Simulation summary

r²SCAN gives Rh2Pt8Zn (C2/m) a N(EF) of 1.25 per eV per atom.

r²SCAN predicts that Zr13Ti2 (P-1) has a N(EF) of 0.89 per eV per atom.

r²SCAN predicts that Ba8Pt5 (Amm2) has a N(EF) of 0.45 per eV per atom.

r²SCAN gives Ca4Al3Sn (Pmm2) a N(EF) of 0.52 per eV per atom.